DFT results

Crystal & Space group & System & Method & Remark & Result \\
\hline
orthorhombic Hf3AlN & Cmcm, No. 63 & - & r²SCAN+rVV10 & - & enthalpy of formation -1.08 eV per atom \\
monoclinic CuSi2P3 & Cc, No. 9 & - & HSE & - & theoretical minimum direct energy gap 0.97 eV \\
rhombohedral LaFeO3 & R-3c & (10-14) surface & r²SCAN+U & - & surface energy γ 1.14 J/m^2 \\
monoclinic Mg2Te3O8 (110) & C2/c, No. 15 & - & HSE06, as a correction to r²SCAN+rVV10 & about 0.4 eV less on a face of like energy & HSE06 ionization potential of the most stable surface 6.93 eV; EA (HSE06) 2.20 eV \\
tetragonal ordered Sr0.5Ca0.5O & P4/mmm, No. 123 & - & r²SCAN & - & enthalpy of formation -3.04 eV per atom \\
orthorhombic BaTb2MgO5 & Pnma, No. 62 & - & r²SCAN & - & enthalpy of formation -3.45 eV per atom \\
orthorhombic AgZnGaTe3 (110) & C2221, No. 20 & - & the study of adsorption in HSE06 (starting from r²SCAN's structures) & - & Ead of S using HSE06 0.79 eV \\
orthorhombic Na2La2Pd24As16O & Amm2, No. 38 & treated as non-magnetic & r²SCAN & - & enthalpy of formation -0.52 eV per atom \\
cubic Ba6ZrO8 & Fm-3m, No. 225 & Zr_Ba defect & the study of a defect in DD-RSH-CAM (in r²SCAN's lattice) & - & distance of the deepest charge transition level from the closer band edge, calculated with DD-RSH-CAM 0.67 eV \\
tetragonal BeZn15Ge16P32 & I-4, No. 82 & - & r²SCAN & - & enthalpy of formation -0.29 eV per atom \\
orthorhombic Ac2H3As3O9 & Pnma, No. 62 & - & r²SCAN & - & theoretical VBM–CBM gap 5.27 eV \\
orthorhombic CuMnVO4 & Cmcm, No. 63 & - & r²SCAN+U+rVV10, quasi-harmonic to first order & - & αV/3 (300 K, r2SCAN+U) 10.6 ppm/K; r2SCAN+U mean CLTE, 300 K to 1000 K 11.7 ppm/K; average Grüneisen parameter at 300 K (r2SCAN+U) 1.39; r2SCAN+U thermal pressure coefficient at 300 K 3.89 MPa/K \\